Calculated properties

According to r²SCAN, substitutional Ni (Ni_{Si}) in diamond cubic Si (spin state with total moment 0 μB for defect charge 0 and 1 μB for defect charge -1) (remark: the spin is unsure) has an offset ΔQ of the potential energy curve minima for charge states 0 and -1 of 2.28 amu^½ Å and a maximum atomic displacement between charge states 0 and -1 of 0.14 angstrom.
At the DD-r²SCAN level, W on Ga's site in wurtzite GaN [P63mc] (net spin 1 μB at charge +2 and 2 μB at charge +1) shows an offset ΔQ of the potential energy curve minima for charge states +2 and +1 of 1.25 amu^½ Å and a maximum atomic displacement between charge states +2 and +1 of 0.09 angstrom.
At the HSE06+D3(BJ) level, V_O near the interface of amorphous HfO2 deposited on monolayer WSe2 (distance to interface 2 = 5.0 Å, in a-HfO2, Hf coordination number 3) (remark: one site in one model; one charge is only metastable; the defect moves or rebonds away from this site; a lower structure may be missing; this method missed its lab check; includes rebonding) shows a total mass-weighted displacement, +2/0 of 12.6 amu^½ Å.
At the r²SCAN level, interstitial Ag in 4H-SiC [P63mc] (net spin 0 μB at charge +1 and 1 μB at charge 0) (remark: one charge is never the lowest (negative U)) shows an offset ΔQ of the potential energy curve minima for charge states +1 and 0 of 8.49 amu^½ Å and a maximum atomic displacement between charge states +1 and 0 of 0.77 angstrom.
At the DD-r²SCAN level, Te on O's site in α-quartz SiO2 [P3221] (net spin 1 μB at charge +1 and 0 μB at charge 0) shows an offset ΔQ of the potential energy curve minima for charge states +1 and 0 of 2.10 amu^½ Å and a maximum atomic displacement between charge states +1 and 0 of 0.14 angstrom.
According to HSE, near-interface oxygen vacancy in a-Al2O3/a-In3GaZn2O8 (distance to interface 1 = 3.2 Å, in a-Al2O3, Al coordination number 3) (remark: one site in one model; one charge is only metastable; not converged with the cell's size; a lower structure may be missing; this method missed its lab check; includes rebonding) has a total mass-weighted displacement, +2/0 of 16.6 amu^½ Å.
According to HISS, substitutional Se on the O site (Se_{O}) in alpha-Al2O3 [R-3c, No. 167] (spin state with total moment 1 μB for defect charge +5 and 0 μB for defect charge +4) (remark: it has rearranged away from the named sites; an unsure charge correction) has an offset ΔQ of the potential energy curve minima for charge states +5 and +4 of 2.70 amu^½ Å and a maximum atomic displacement between charge states +5 and +4 of 0.25 angstrom.
According to r²SCAN, N on Al's site in wurtzite AlN [P63mc] (net spin 2 μB at charge -2 and 1 μB at charge -3, in a metastable form at charge -3) has an offset ΔQ of the potential energy curve minima for charge states -2 and -3 of 2.53 amu^½ Å and a maximum atomic displacement between charge states -2 and -3 of 0.53 angstrom.
At the HSE level, Sr on Hf's site next to interstitial H in monoclinic HfO2 [P21/c] (net spin 1 μB at charge -2 and 0 μB at charge -3) (remark: one charge is never the lowest (negative U); the pair isn't bound at some charges) shows an offset ΔQ of the potential energy curve minima for charge states -2 and -3 of 4.96 amu^½ Å and a maximum atomic displacement between charge states -2 and -3 of 0.67 angstrom.
At the DD-r²SCAN level, substitutional O (O_{Ge}) in diamond-cubic Ge (spin state with total moment 1 μB for defect charge -1 and 0 μB for defect charge -2) (remark: it has rearranged away from the named sites) shows an offset ΔQ of the potential energy curve minima for charge states -1 and -2 of 2.56 amu^½ Å and a maximum atomic displacement between charge states -1 and -2 of 0.14 angstrom.
At the HSE level, near-interface oxygen vacancy in a-Al2O3/a-InGa3Zn2O8 (distance to interface 2 = 3.1 Å, in a-Al2O3, Al coordination number 3) (remark: one site in one model; one charge is only metastable; a lower structure may be missing; this method missed its lab check; includes rebonding) shows a total mass-weighted displacement, +2/0 of 15.4 amu^½ Å.
According to HSE, an O vacancy near the interface of SiO2 on the (0001) and (000-1) faces of 4H-SiC (3.1 Å into a-SiO2 from interface 1 (a-SiO2 on Si-face (0001) 4H-SiC), 2 Si neighbors) (remark: one site in one model; this method missed its lab check; includes rebonding) has a total mass-weighted displacement, +2/0 of 12.5 amu^½ Å.
At the HISS level, substitutional Hg on the Si site (Hg_{Si}) in β-N4Si3 [P6_3/m, No. 176] (spin state with total moment 1 μB for defect charge -3 and 0 μB for defect charge -4) (remark: it has rearranged away from the named sites; one charge is never the lowest (negative U); an unsure charge correction) shows an offset ΔQ of the potential energy curve minima for charge states -3 and -4 of 4.72 amu^½ Å and a maximum atomic displacement between charge states -3 and -4 of 0.31 angstrom.
According to HSE, interstitial H near the interface of Si3N4 on the polar faces of GaN (5.4 Å into the GaN from interface 2, the N face, (000-1), of GaN against Si3N4, bonded to 1 Ga + 1 N at charge +1, bonded to 3 Ga at charge -1) (remark: one site in one model; this method missed its lab check; includes rebonding) has a total mass-weighted displacement, +1/-1 of 7.4 amu^½ Å.
At the HSE level, interstitial oxygen close to the interface of amorphous Al2O3 with the (001) face of In2O3 in the bixbyite structure (layer: amorphous Al2O3, distance from interface 2: 1.9 Å, bonded atoms: 2 Al + 1 In (charge +2), 4 Al (charge -2)) (remark: one site in one model; a metastable level; the glass itself may hold the carrier; the defect moves or rebonds away from this site; its depth differs with its charge; this method missed its lab check; includes rebonding) shows a total mass-weighted displacement, 0/-1 of 18.1 amu^½ Å.
At the r²SCAN level, substitutional Ir on the In site (Ir_{In}) in ZB InP (spin state with total moment 0 μB for defect charge +2 and 1 μB for defect charge +1) shows an offset ΔQ of the potential energy curve minima for charge states +2 and +1 of 2.23 amu^½ Å and a maximum atomic displacement between charge states +2 and +1 of 0.10 angstrom.
At the r²SCAN level, a Zn monovacancy (V_{Zn}) in wurtzite OZn (spin state with total moment 1 μB for defect charge -1 and 0 μB for defect charge -2) shows an offset ΔQ of the potential energy curve minima for charge states -1 and -2 of 0.76 amu^½ Å and a maximum atomic displacement between charge states -1 and -2 of 0.07 angstrom.
At the HSE level, H_i near the interface of Si0.5Ge0.5 pseudomorphically grown on Si(001) (1.4 Å from interface 1 on the Si0.5Ge0.5 side, q = +1: bonded to 1 Ge and 1 Si, q = -1: bonded to 1 Si) (remark: one site in one model; one charge is only metastable; this method missed its lab check; includes rebonding) shows a total mass-weighted displacement, 0/-1 of 7.0 amu^½ Å.
At the DD-r²SCAN level, substitutional Y on the La site (Y_{La}) in hexagonal La2O3 (spin state with total moment 1 μB for defect charge +1 and 0 μB for defect charge 0) shows an offset ΔQ of the potential energy curve minima for charge states +1 and 0 of 3.74 amu^½ Å and a maximum atomic displacement between charge states +1 and 0 of 0.17 angstrom.
According to HSE, an O vacancy near the interface of SiO2 on Si(001) under 1.5% biaxial tension (distance to interface 1 = 2.7 Å, in a-SiO2, Si coordination number 2) (remark: one site in one model; one charge is only metastable; this method missed its lab check; includes rebonding) has a total mass-weighted displacement, +1/0 of 13.0 amu^½ Å.
At the HSE level, oxygen vacancy near the Si2N2O/Si(001) interface (distance to interface 2 = 2.3 Å, in a-Si2N2O, Si coordination number 2) (remark: one site in one model; one charge is only metastable; includes a wider rearrangement of the stack; this method missed its lab check; includes rebonding) shows a total mass-weighted displacement, +2/0 of 16.8 amu^½ Å.
At the r²SCAN level, a Fe interstitial defect (Fe_{i}) in zinc blende Si0.5Ge0.5 (ordered alloy, total magnetic moment 3 μB for q = +1 and 2 μB for q = 0) shows an offset ΔQ of the potential energy curve minima for charge states +1 and 0 of 1.50 amu^½ Å and a maximum atomic displacement between charge states +1 and 0 of 0.11 angstrom.
At the HSE level, oxygen vacancy near the Si4O5N2/Si(001) interface (distance to interface 1 = 4.3 Å, in a-Si4O5N2, Si coordination number 2) (remark: one site in one model; one charge is only metastable; this method missed its lab check) shows a total mass-weighted displacement, +2/+1 of 3.5 amu^½ Å.
According to HSE, an O vacancy near the interface of Al2O3 on 4H-SiC(0001) (0.5 Å into the amorphous Al2O3 from interface 2, the C face, (000-1), of 4H-SiC against Al2O3, at a site bonded to 1 Al + 1 C) (remark: one site in one model; not converged with the cell's size; this method missed its lab check; includes rebonding) has a total mass-weighted displacement, 0/-2 of 14.1 amu^½ Å.
At the HSE level, Hf interstitial defect in the vicinity of the monoclinic HfO2(001)/a-SiO2 interface (site in a-SiO2 at 1.1 Å from interface no. 2, coordinated by 5 O in the +4 state and by 6 O in the -2 state) (remark: one site in one model; includes a wider rearrangement of the stack; the defect moves or rebonds away from this site; this method missed its lab check; includes rebonding) shows a total mass-weighted displacement, +2/0 of 10.7 amu^½ Å.
According to r²SCAN, substitutional Ni on the Ga site (Ni_{Ga}) in zinc blende AsGa [F-43m, No. 216] (spin state with total moment 3 μB for defect charge 0 and 2 μB for defect charge -1) has an offset ΔQ of the potential energy curve minima for charge states 0 and -1 of 2.29 amu^½ Å and a maximum atomic displacement between charge states 0 and -1 of 0.12 angstrom.
According to HISS, interstitial H next to interstitial O in InGaZnO4 [P2/m] (with its cations ordered, net spin 1 μB at charge 0 and 0 μB at charge -1) (remark: one charge is never the lowest (negative U)) has an offset ΔQ of the potential energy curve minima for charge states 0 and -1 of 6.11 amu^½ Å and a maximum atomic displacement between charge states 0 and -1 of 0.64 angstrom.
At the r²SCAN level, antisite Ga on the As sublattice (Ga_{As}) in CuAu-type In0.5Ga0.5As (spin state with total moment 0 μB for defect charge 0 and 1 μB for defect charge -1) (remark: one charge would lose its carrier to a band) shows an offset ΔQ of the potential energy curve minima for charge states 0 and -1 of 3.93 amu^½ Å and a maximum atomic displacement between charge states 0 and -1 of 0.14 angstrom.
According to HSE, a vacancy of B in cubic BAs [F-43m] (net spin 2 μB at charge -1 and 1 μB at charge -2) (remark: the spin is unsure) has an offset ΔQ of the potential energy curve minima for charge states -1 and -2 of 2.35 amu^½ Å and a maximum atomic displacement between charge states -1 and -2 of 0.13 angstrom.
At the r²SCAN level, substitutional Pt on the Hf site (Pt_{Hf}) in ordered Hf0.5Zr0.5O2 [Pc, No. 7] (total magnetization (μB): 1 for q = -1, 0 for q = -2, metastable minimum for q = -1) shows an offset ΔQ of the potential energy curve minima for charge states -1 and -2 of 2.80 amu^½ Å and a maximum atomic displacement between charge states -1 and -2 of 0.41 angstrom.
According to HISS, interstitial O in bixbyite In2O3 [Ia-3] (net spin 0 μB at charge +2 and 1 μB at charge +1, in a metastable form at charge +2) has an offset ΔQ of the potential energy curve minima for charge states +2 and +1 of 6.53 amu^½ Å and a maximum atomic displacement between charge states +2 and +1 of 0.95 angstrom.